{"formula": "Cl⁻ + TiH₃⁺ (rearranged) ion-pair channel of gas-phase TiH₃Cl under electron impact", "xc": "ωB97M-V//ωB97X-D3(BJ)", "remark": "not checked against measurements; unsure, as CCSD(T) disagrees", "thermodynamic threshold (T = 0 K) [eV]": 7.81}
{"formula": "gas-phase EI fragmentation pathway Sb(OH)₂ + e⁻ → [Sb(OH)]⁺ + OH + 2e⁻", "xc": "r2SCAN-D4//ωB97X-D3(BJ)", "remark": "not checked against measurements", "thermodynamic threshold (T = 0 K) [eV]": 11.40}